First-principles data

trigonal Ni₃IrRu₅ (space group P31m) by r2SCAN+rVV10 => calculated VBM–CBM gap 0.00 eV
trigonal Al₂Cu₂Rh (space group P3m1) by MS2 => electronic density of states near the Fermi level (within about 0.2 eV) 0.420 states/eV per atom
tetragonal B₂PN (space group P-4m2) by r2SCAN => calculated VBM–CBM gap 0.70 eV
L21 InPd₂Sc, on the lattice of TiPd2In by PBEsol => frequency of the lowest Γ-point optical mode (negative values denote imaginary frequencies) 117.9 cm^-1
tetragonal Cu₂SrO₄ (space group I4₁/a) by PBEsol (remark: doubtful) => ⟨ε∞⟩ 9.285, average κL at 300 K 12.22 W/m·K, basal-plane (⊥ c) lattice thermal conductivity at T = 300 K 12.02 W/m·K, κL,c(300 K) 12.63 W/m·K, κl,avg (300 K, no isotope scattering) 12.29 W/m·K, isotropically averaged refractive index n(λ → ∞) 3.047
orthorhombic SnSi₃ (space group Cmcm) by AM05 => mean atomic volume 23.2 Å³/atom
orthorhombic Ag₂K (space group Imma), on the lattice of KIn2 by r2SCAN (remark: without LO-TO splitting) => top zone-centre optical mode 108 cm^-1
hexagonal Cu₃Pt₂Ba (space group P6/mmm) by r2SCAN => ab-plane electron-phonon resistivity at 300 K 20.48 μΩ·cm, ρph(300 K) along c 10.11 μΩ·cm, total EPC strength λ 0.286, electronic mean free path ℓ at 300 K 11.85 nm